First-principles data

| crystal | case | method | remark | transition level above valence band of monolayer WS2 (-1/-2) [eV] |
|---|---|---|---|---|
| an S vacancy near the interface of amorphous HfO2 on monolayer WS2 | 1.5 Å into the monolayer WS2 from interface 2, at a site bonded to 3 W | TASK | one site in one model; one charge is only metastable; the same calculation in HSE06 missed its lab check | 2.12 |